film of Y4C5 (100) (Pbam) on MoO3 (100) (Pnma) by r2SCAN+rVV10 => minimum interfacial distance 2.16 angstrom, interfacial dipole -3.10 eV